Computed values

With DFT-r2SCAN, we obtain for orthorhombic RuCo₄Al₄Si (space group Amm2, orthorhombic) (remark: doubtful: it includes the strain energy of another functional's geometry) an energy of mixing ΔE_mix (reference states: RuCo₄Al₅ and RuCo₄Si₅, both in space group Cmmm) of -30.34 meV per atom.